DFT results

C$_3$NNb$_4$ (space group P2/c, no. 13) | r2SCAN meta-GGA | small-sphere absorption in water over the 400–700 nm range 23 μm²/μm³ | small-sphere absorption in water over the 700–1350 nm range 3.1 μm²/μm³